Computed values

AuCu14Zn (Amm2, No. 38), neutral N(i), vs. pure elements, 48 atoms/cell
functional: r2SCAN+SOC
remark: doubtful: it includes the strain energy of another functional's geometry
energy of formation: 1.58 eV

Mo3VTe8 (Imm2), neutral Mo vacancy (site 2 of 2), 24-atom cell, from the pure elements
functional: rVV10
energy of formation: 1.71 eV

CaMg6VO8 (P4/mmm, No. 123), neutral Vac(Mg) (site 3 of 3), vs. pure elements, 32 atoms/cell
functional: r2SCAN-L
remark: doubtful: it includes the strain energy of another functional's geometry
energy of formation: 2.72 eV

Ba3RuCu2O9 (P-3m1, No. 164), neutral V(O) (next to 1 Cu and 1 Ru), vs. pure elements, 30 atoms/cell
functional: r2SCAN
remark: doubtful: the cells may be in different spin or electronic states, so their differences needn't come from the stated change
energy of formation: 0.91 eV

Sr3Au2Sn2 (C2/m, No. 12), neutral Au(Sn), vs. pure elements, 28 atoms/cell
functional: r2SCAN+SOC
remark: doubtful: it includes the strain energy of another functional's geometry
energy of formation: 0.18 eV

In5Ga2P3As4 (Cm, No. 8), neutral V(In) (site 2 of 5), vs. pure elements, 42 atoms/cell
functional: HSE06
remark: doubtful: it includes the strain energy of another functional's geometry
energy of formation: 4.20 eV

V3Al (Cmmm, No. 65), neutral Vac(V) (next to 4 Al and 10 V), Al-rich limit, 36-atom supercell
functional: r2SCAN
energy of formation: 2.30 eV

Pd4In3Al (R3, No. 146), neutral V(Al), vs. pure elements, 32 atoms/cell
functional: vdW-DF-cx
remark: doubtful: it includes the strain energy of another functional's geometry
energy of formation: 2.95 eV

RbCdInCl6 (P312, No. 149), neutral H(i), vs. pure elements, 27 atoms/cell
functional: r2SCAN
energy of formation: 1.99 eV

Pt2SSe3, neutral V(S) (site 1 of 2) in a sheet, vs. pure elements, 36 atoms/cell
functional: PET-OMat-S (machine-learned potential)
energy of formation: 1.68 eV

NbWO4 (I41md), neutral W vacancy, 36-atom cell, from the pure elements
functional: r2SCAN+SOC
remark: doubtful: it includes the strain energy of another functional's geometry
energy of formation: 0.94 eV

TaCu2Zn3 (P4/mmm, No. 123), neutral Zn(Ta), vs. pure elements, 24 atoms/cell
functional: GAM
energy of formation: 0.49 eV

MoCo6Al (P-6m2, No. 187), neutral V(Co) (site 2 of 2), vs. pure elements, 24 atoms/cell
functional: r2SCAN
remark: doubtful
energy of formation: 1.56 eV

CoPt4 (I4/mmm, No. 139), neutral V(Co), Co-rich limit, 25-atom supercell
functional: PBEsol
energy of formation: 1.52 eV

Al3N2P (I-4m2, No. 119), neutral V(Al) (next to 4 N), vs. pure elements, 54 atoms/cell
functional: HSE06
remark: doubtful: it includes the strain energy of another functional's geometry
energy of formation: 5.94 eV

MgZr9In2 (P4/mmm, No. 123), neutral N(i), vs. pure elements, 24 atoms/cell
functional: PBEsol
energy of formation: -3.37 eV

PdCr2Te4 (I41/amd), neutral Cr vacancy, 28-atom cell, from the pure elements
functional: PBEsol
energy of formation: 1.21 eV

NbWS3Se, neutral S(Se) in a sheet, vs. pure elements, 36 atoms/cell
functional: r2SCAN+SOC
remark: doubtful: it includes the strain energy of another functional's geometry
energy of formation: -0.41 eV

CaSnBr4 (C2/m, No. 12), neutral V(Ca), vs. pure elements, 36 atoms/cell
functional: LDA
energy of formation: 6.70 eV

Sr2TiOsO6 (Fm-3m, No. 225), neutral V(O), vs. pure elements, 40 atoms/cell
functional: PBEsol
energy of formation: 4.82 eV

GaAl5Sb6 (R3, No. 146), neutral H(i), vs. pure elements, 48 atoms/cell
functional: r2SCAN+D3(BJ)+SOC
remark: doubtful: it includes the strain energy of another functional's geometry
energy of formation: 1.36 eV

Zr3In (I4/mmm, No. 139), neutral In(Zr) (site 1 of 2), Zr-rich limit, 36-atom supercell
functional: BEEF-vdW
remark: doubtful: it includes the strain energy of another functional's geometry
energy of formation: 0.85 eV

Mg2CdHg4Te7 (Cm, No. 8), neutral V(Hg) (site 1 of 4), vs. pure elements, 42 atoms/cell
functional: SevenNet-l3i5 (machine-learned potential)
energy of formation: 0.81 eV

CaCo4P2 (P42/mnm, No. 136), neutral V(P), vs. pure elements, 28 atoms/cell
functional: r2SCAN+rVV10
remark: doubtful: the cells may be in different spin or electronic states, so their differences needn't come from the stated change
energy of formation: 3.13 eV